First-principles data

cubic In$_{2}$O$_{3}$, N-on-O substitution next to a Zn-on-In substitution, charge +3, spin 1/2, on the In site with 6 O at a mean 2.19 Å, about C1 symmetry, nucleus: In with 6 O at 2.11 to 2.36 Å, 3.43 Å from the atom with the most spin | HSE06 (remark: the isotropic part lacks core polarization) | principal ¹¹⁵In hyperfine coupling constant of smallest magnitude 29.6 MHz | intermediate-magnitude principal value of the ¹¹⁵In hyperfine tensor 30.0 MHz | ¹¹⁵In HFC tensor principal value of greatest magnitude 41.5 MHz
InGaZnO$_{4}$ (space group #10), Mg-on-Zn substitution next to a W-on-In substitution, Ga and Zn ordered in rows, charge +2, spin 1/2, on the In site with 6 O at a mean 2.19 Å, about C1 symmetry, nucleus: In with 6 O at 2.13 to 2.29 Å, 3.35 Å from the atom with the most spin, mean of 2 alike | HSE06 (remark: sensitive to the k-mesh; the isotropic part lacks core polarization) | principal ¹¹⁵In hyperfine coupling constant of smallest magnitude 363 MHz | intermediate-magnitude principal value of the ¹¹⁵In hyperfine tensor 364 MHz | ¹¹⁵In HFC tensor principal value of greatest magnitude 380 MHz